Calculated properties

* a-InGaZnO4 model prepared by cooling at 3 K/ps, Ga atom (bonded to 4 O at 1.81 to 1.85 Å), quenched structure 1, no defects: r2SCAN with semicore states (remark: such values missed their lab check; a learned potential made the glass) gallium-71 quadrupolar coupling C_Q -10.4 MHz
* a-Si2N2O with NH2, OH and NH surface densities of 1.7, 3.4 and 3.4 nm⁻², reaction N-H* + Ru(tmm)(CO)3 → N-Ru(CO)3(tmm·H)* (Ru(tmm)(CO)3 = tricarbonyl(trimethylenemethane)ruthenium), slab cell with a surface area of 1.18 nm²: optB88-vdW//r2SCAN+rVV10 (remark: not checked against measurements; its edge-sharing tetrahedra may be unusually reactive; one patch of a glass that a learned potential made; the slab has a lower form) energy change of reaction from isolated reactants to adsorbed products 0.04 eV